1. AgPt3Au2 [C2]: optB86b-vdW electronic density of states near the Fermi level (within about 0.4 eV) 0.803 states/eV per atom